DFT results

| Compound | Symmetry | Case | Theory | Remark | Largest long-lived d-shell local moment in the paramagnetic state [μ_B] | Largest instantaneous d-electron local moment [μ_B] |
|---|---|---|---|---|---|---|
| CoTeI | Pmmn, No. 59 | - | PBEsol+DMFT | - | 0.184 | 1.356 |
| MoCo<sub>5</sub> | P-62m, No. 189 | iridium incorporated on the cobalt sublattice (Ir<sub>Co</sub>) (next to 9 Co and 3 Mo), substituted fraction x = 1/30 | PBEsol+DMFT | - | 0.465 | 1.780 |
| Ta5Co | C2/m | (100) surface, 4.8 Å film | PBEsol+DMFT | - | 0.809 | 1.544 |
| CuMnRhSe4 | Imma | As substituting for Se (next to 1 Cu, 2 Mn and 1 Rh), 1 in 16 | PBEsol+DMFT | not the ground state | 3.384 | 3.593 |
| MnRh<sub>2</sub>Ga | P4/mmm, No. 123 | - | PBEsol+DMFT | - | 3.881 | 3.997 |
| Mn4GeS8 | F-43m | (001) surface, 9.3 Å film | PBEsol+DMFT | - | 3.725 | 3.872 |
| HfIrCoAl | F-43m | neutral Co-on-Hf antisite, 32-atom cell | PBEsol+DMFT | - | 1.507 | 1.848 |
| Sc<sub>2</sub>MnRh<sub>3</sub> | Cmmm, No. 65 | (1 0 0) facet, 4.4 Å slab | PBEsol+DMFT | - | 4.124 | 4.200 |
| VS3 | P-1 | - | PBEsol+DMFT | - | 0.242 | 1.793 |
| BaCo<sub>2</sub>F<sub>6</sub> | P-31m, No. 162 | - | PBEsol+DMFT | - | 2.931 | 2.942 |
| SrRuCoAs<sub>2</sub> | I-4m2, No. 119 | - | PBEsol+DMFT | - | 0.084 | 1.466 |
| Cd<sub>4</sub>MnS<sub>4</sub>Se | I-4, No. 82 | - | PBEsol+DMFT | - | 4.787 | 4.809 |
| Ti<sub>3</sub>Mo<sub>2</sub>Co | P4/mmm, No. 123 | - | PBEsol+DMFT | - | 0.266 | 1.775 |
| CaV<sub>2</sub>O<sub>5</sub> | Pmmn, No. 59 | indium incorporated on the calcium sublattice (In<sub>Ca</sub>), substituted fraction x = 1/4 | PBEsol+DMFT | - | 0.997 | 1.588 |
| CrMo<sub>2</sub>CN<sub>2</sub> | P-6m2, No. 187 | selenium incorporated on the nitrogen sublattice (Se<sub>N</sub>), substituted fraction x = 1/8 | PBEsol+DMFT | - | 3.821 | 3.998 |
| FePtNi | P4mm | neutral Pt-on-Fe antisite (14-fold site), 24-atom cell | PBEsol+DMFT | - | 2.554 | 2.788 |
| MnN | Fm-3m | Cl substituting for N, 1 in 16 | PBEsol+DMFT | not the ground state | 3.400 | 3.630 |
| ScCo<sub>4</sub>Zn | F-43m, No. 216 | magnesium incorporated on the zinc sublattice (Mg<sub>Zn</sub>), substituted fraction x = 1/4 | PBEsol+DMFT | - | 0.555 | 1.508 |
| CuCoCr<sub>4</sub>S<sub>8</sub> | F-43m, No. 216 | neutral chromium vacancy (V<sub>Cr</sub>), supercell size: 28 atoms | PBEsol+DMFT | - | 3.034 | 3.283 |
| 2H-AgNiO2 | P63/mmc | neutral Ni vacancy, 32-atom cell | PBEsol+DMFT | doubtful: the cells may differ in a second way, such as a distortion that only some of them made, so their differences needn't come from the stated change | 1.640 | 1.763 |
| SrCo<sub>2</sub>Al<sub>9</sub> | P6/mmm, No. 191 | iron incorporated on the cobalt sublattice (Fe<sub>Co</sub>), substituted fraction x = 1/4 | PBEsol+DMFT | - | 0.189 | 1.591 |
| La<sub>2</sub>VIr<sub>4</sub>Si<sub>3</sub> | P-4m2, No. 115 | - | PBEsol+DMFT | - | 0.552 | 1.888 |
| Ti3MnO8 | Cm | - | PBEsol+DMFT | - | 2.896 | 3.106 |
| Co<sub>2</sub>B (dicobalt boride) | I4/mcm, No. 140 | molybdenum incorporated on the cobalt sublattice (Mo<sub>Co</sub>), substituted fraction x = 1/16 | PBEsol+DMFT | - | 0.585 | 1.733 |